C₂BiO₃ in C2/m, #12, (100) in-plane biaxial strain of -1.6%
functional: G0W0+BSE
E_B of the lowest-lying direct exciton: 1.538 eV
n(589 nm) with excitonic effects: 2.179

scheelite calcium wolframate, applied [110]–[001] shear of +2.25%
functional: HSE06+BSE
E_B of the lowest-lying direct exciton: 1.495 eV
E_X (lowest bright state): 4.651 eV
n(589 nm) with excitonic effects: 2.018
observed: unstrained CaWO4 (tetragonal, I41/a): refractive index 1.92 (anisotropic)